{"formula": "OsGe32Si31", "sg": "No. 215", "case": "(210) face", "xc": "r²SCAN", "remark": "may be polar", "surface energy per unit area [J/m2]": 1.36}
{"formula": "Sr16GaRh7Ta8O48", "sg": "I4/m", "case": "(101) surface", "xc": "r²SCAN", "surface energy per unit area [J/m2]": 1.69}
{"formula": "MoTiB2", "sg": "No. 38", "case": "(001) face", "xc": "r2SCAN+rVV10", "surface energy per unit area [J/m2]": 3.78}
{"formula": "AlRu6Ti5", "sg": "No. 71", "case": "(001) face", "xc": "r²SCAN", "surface energy per unit area [J/m2]": 2.72}
{"formula": "GaAuZn2O4", "sg": "No. 121", "case": "(101) face", "xc": "r²SCAN", "surface energy per unit area [J/m2]": 0.70}
{"formula": "molybdenum monoarsenide (MoAs)", "sg": "No. 187", "case": "(21-31) face", "xc": "r2SCAN+rVV10", "surface energy per unit area [J/m2]": 2.05}
{"formula": "V3Te", "sg": "No. 223", "case": "(210) face", "xc": "r²SCAN", "surface energy per unit area [J/m2]": 2.01}
{"formula": "Pd3Sr2As3", "sg": "No. 71", "case": "(116) face", "xc": "r²SCAN", "surface energy per unit area [J/m2]": 0.76}
{"formula": "Pb3TlPd2", "sg": "No. 42", "case": "(001) face", "xc": "r²SCAN", "surface energy per unit area [J/m2]": 0.49}
{"formula": "rosiaite-type calcium metaantimonate", "case": "(11-22) face", "xc": "r2SCAN+rVV10", "surface energy per unit area [J/m2]": 1.33}
{"formula": "Zr5Se4", "sg": "No. 87", "case": "(120) face", "xc": "r²SCAN", "surface energy per unit area [J/m2]": 0.72}
{"formula": "CdAg5Mg4", "sg": "No. 123", "case": "(103) face", "xc": "r²SCAN", "surface energy per unit area [J/m2]": 1.03}
{"formula": "Sn7Be8HfAs16", "sg": "No. 82", "case": "(102) face", "xc": "r²SCAN", "remark": "may be polar", "surface energy per unit area [J/m2]": 0.89}
{"formula": "PtPd2AgS4", "sg": "No. 84", "case": "(101) face", "xc": "r²SCAN", "surface energy per unit area [J/m2]": 0.77}
{"formula": "TlInS2-III", "sg": "P63/mmc", "case": "(0001) surface", "xc": "r2SCAN+rVV10", "surface energy per unit area [J/m2]": 0.34}
{"formula": "EuLu2O4", "sg": "Pnma", "case": "(001) surface", "xc": "r²SCAN", "surface energy per unit area [J/m2]": 1.07}